{"formula": "Ba2RhNbO6", "sg": "P63/mmc, hexagonal", "xc": "r2SCAN", "electron density of states mass [m_e]": 3.2, "effective density of conduction states at 300 K [per cm³]": 1.4e+20, "distance to the next conduction band [eV]": 0.00, "hole mass [m_e]": 4.2, "hole density of states mass [m_e]": 10, "effective density of valence states at 300 K [per cm³]": 8.1e+20}
{"formula": "Fe2Rh", "sg": "I4/mmm", "xc": "r2SCAN", "unscreened plasma energy of free electrons [eV]": 6.08, "lowest plasmon [eV]": 8.74, "sunlight absorbed by an opaque piece [%]": 39, "daylight through a 10 nm film [%]": 19, "width of hyperbolic range [eV]": 0.00, "mean interband ε2 from 800 to 2500 nm": 22}
{"formula": "MnAuTe4", "sg": "C2/m, monoclinic", "xc": "r2SCAN+rVV10", "nearest neighbours (Au–Te) [Å]": 2.67, "nearest neighbours (Mn–Te) [Å]": 2.75}
{"formula": "LaPd2Zn3", "sg": "P6/mmm", "xc": "r2SCAN", "mean Bader basin volume (La) [Å³]": 22.4, "mean Bader basin volume (Pd) [Å³]": 19.6, "mean Bader basin volume (Zn) [Å³]": 15.7}